At the r2SCAN level, the (100) surface plane of Mn7GeN2 (P4/mmm) shows an adsorption energy of the undissociated H2 molecule with the r²SCAN meta-GGA of -0.09 eV.
According to r2SCAN+rVV10, the (10-11) surface plane of Zr3Ti2Ga3 (P63/mcm) has a vacuum work function of 3.7 eV.
At the RPBE level, the (001) surface plane of Zr5NiSb9 (P4/n) shows an E_ads(H) from RPBE of -0.19 eV, an E_ads(Cl) from RPBE of -0.49 eV and a ΔE_H* − ΔE_Cl* (RPBE) of 0.30 eV.
At the HSE06, as a correction to r2SCAN+rVV10 level, the (211) surface plane of Cu2BeSiTe4 (I-42m) shows an E_vac − E_VBM (HSE06) of 4.85 eV and an electron affinity χ of the lowest-energy surface calculated with HSE06 of 4.03 eV.
At the HSE06 level, InNbO3 (I41md) (no spin) shows a heat of formation of -2.1 eV/atom.
According to r2SCAN, the (02-21) surface of CaCu3MnRu3O12 (R-3) has an E_surf of 1.4 J/m2.
At the r2SCAN+rVV10 level, the (100) surface of ZnAl2S4 (I-4) shows an E_surf of 0.8 J/m2.
According to r2SCAN, CaCu2Si (P21/c) has a heat of formation of -0.3 eV/atom.